crystal; space group; method; theoretical width of the largest electronic gap close to EF [eV]; theoretical E_gap (HOMO-LUMO) [eV]
In2Al3P4Sb; Cm, no. 8; DD-RSH-CAM; 1.798; 1.798